Within r2SCAN, tetragonal Ra$_2$FeWO$_6$ (space group I4/mmm) is found to have a mass density of 9.24 g/cm3, a decomposition energy (negative if stable) of 34 meV/atom and a cohesive energy E$_c$ of 5.82 eV/atom.
monoclinic Na$_2$LaAcO$_4$ (space group P2$_1$/m) was studied in r2SCAN, where its mass density equals 5.80 g/cm3, its decomposition energy (negative if stable) equals 32 meV/atom and its cohesive energy E$_c$ equals 5.43 eV/atom.
trigonal Pt$_9$B (space group P$\bar{3}$1m) was studied in r2SCAN, where its mass density equals 20.01 g/cm3, its cohesive energy E$_c$ equals 5.79 eV/atom and its density of states at the Fermi level equals 1.15 per eV per atom.
Within r²SCAN+U+rVV10, tetragonal MnF$_2$ (space group I4$_1$/amd) is found to have a mass density of 3.51 g/cm3. As measured, MnF2 (P42/mnm) has a density of 3.98 g/cm³ (given as specific gravity).
orthorhombic RhGe (space group Pnma) was studied in r2SCAN, where its mass density equals 9.65 g/cm3, its decomposition energy (negative if stable) equals -58 meV/atom, its cohesive energy E$_c$ equals 5.22 eV/atom and its density of states at the Fermi level equals 0.46 per eV per atom. As measured, it has a density of 9.7 g/cm³ (experimental, not X-ray).
Within PBE, cubic Mg$_7$Ag (space group Im$\bar{3}$m) is found to have a mass density of 2.68 g/cm3, a decomposition energy (negative if stable) of 58 meV/atom, a cohesive energy E$_c$ of 1.65 eV/atom and a density of states at the Fermi level of 0.40 per eV per atom.
tetragonal LaPtBeH (space group P4/nmm) was studied in r2SCAN, where its mass density equals 8.81 g/cm3, its cohesive energy E$_c$ equals 4.74 eV/atom and its density of states at the Fermi level equals 0.348 per eV per atom.
Within r²SCAN+rVV10, AuSc2F8 (space group C2/m) is found to have a mass density of 3.81 g/cm3 and a cohesive energy E$_c$ of 5.08 eV/atom.
Within vdW-DF-cx, tetragonal PbTiO$_3$ (space group P4mm) is found to have a mass density of 8.05 g/cm3 and a decomposition energy (negative if stable) of -51 meV/atom. As measured, PbTiO3 (P4mm) has a density of 7.9 g/cm³ (single crystal).
Within r²SCAN+U, orthorhombic Ca$_2$Mn$_2$O$_5$ (space group Pbam) is found to have a mass density of 4.35 g/cm3.
rhombohedral KPd$_2$O$_3$ (space group R$\bar{3}$m) was studied in r²SCAN+rVV10, where its mass density equals 5.08 g/cm3, its decomposition energy (negative if stable) equals -26 meV/atom and its cohesive energy E$_c$ equals 3.99 eV/atom.
Within PBE, triclinic SiAs$_2$O$_4$F$_2$ (space group P1) is found to have a mass density of 2.46 g/cm3, a decomposition energy (negative if stable) of 21 meV/atom and a cohesive energy E$_c$ of 4.80 eV/atom.
Within r²SCAN+rVV10, Sr2RuO3Cl (space group P4/nmm) is found to have a mass density of 5.41 g/cm3, a decomposition energy (negative if stable) of 123 meV/atom, a cohesive energy E$_c$ of 5.24 eV/atom and a density of states at the Fermi level of 0.23 per eV per atom.
KY2CuSe4 (space group Cmcm) was studied in r2SCAN, where its mass density equals 4.83 g/cm3, its decomposition energy (negative if stable) equals -14 meV/atom and its cohesive energy E$_c$ equals 4.66 eV/atom.
TlAgV2O6 (space group C2/c) was studied in r2SCAN, where its mass density equals 5.45 g/cm3, its decomposition energy (negative if stable) equals -12 meV/atom and its cohesive energy E$_c$ equals 5.13 eV/atom.
Within r²SCAN+U, monoclinic KCoMnF$_7$ (space group C2/c) is found to have a mass density of 3.24 g/cm3 and a decomposition energy (negative if stable) of 46 meV/atom.